When neutral nickel on the gallium site (NiGa) (12-fold site) in UNiGa5 (P4/mmm, #123) (28-atom cell, from the pure elements) is calculated with PET-OMat-S (machine-learned potential) (remark: not the ground state), the energy of formation is 0.5 eV.